First-principles data

## ZnSiN2 in P3m1, +1.5% uniaxial strain along [11-20], other dimensions held
HSE06 results
calculated band gap: 2.0 eV